At the LDA level, La₃CuO₂S₃ in Pnma, orthorhombic shows a formation energy of -2.60 eV/atom.
At the rVV10 level, Rb₃Ti₃O(PO₄)₃(P₂O₇) in Pca2₁, orthorhombic shows a formation energy of -2.64 eV/atom.
At the PBE level, cubanite (CuFe₂S₃) in Pnma, orthorhombic shows a formation energy of -0.39 eV/atom.
According to RPBE, Rb₅Li₆B₁₁O₂₂ in C2, monoclinic has a formation energy of -2.22 eV/atom.
At the revPBE+D3 level, fluorite-type CoSi2 in Fm-3m shows a formation energy of -0.63 eV/atom. In the lab, CoSi2 (Fm-3m) shows a formation enthalpy of -24.6 kcal/mol, or -0.356 eV/atom (298 K).
According to r2SCAN, K2EuGeSe5 in P21/c has a formation energy of -1.20 eV/atom.
According to optB88-vdW, C15 LaIr₂ has a formation energy of -0.80 eV/atom.
At the rVV10 level, IrSn₂ in Fm-3m, cubic shows a formation energy of -0.23 eV/atom.
At the HSE06 level, Cs2AgVS4 in Fddd shows a formation energy of -1.10 eV/atom.
According to r²SCAN+D4, Ti₂SnC MAX phase has a formation energy of -0.83 eV/atom.
At the BLYP level, YCu₂ in Imma, orthorhombic shows a formation energy of -0.38 eV/atom.
According to r2SCAN, RbPb₂Cl₅ in P2₁/c, monoclinic has a formation energy of -1.64 eV/atom.
According to HSE06+D3, K₃SbS₄ in Cmc2₁, orthorhombic has a formation energy of -1.07 eV/atom.
At the BEEF-vdW level, antifluorite K2Se in Fm-3m shows a formation energy of -1.15 eV/atom. As measured, it has a formation enthalpy of -375 kJ/mol (cubic).
At the RPBE level, monoclinic W₁₈O₄₉ shows a formation energy of -1.99 eV/atom. Experiment gives it a formation enthalpy of -13800 kJ/mol (monoclinic).
At the PBE level, ScCu2 in I4/mmm shows a formation energy of -0.26 eV/atom.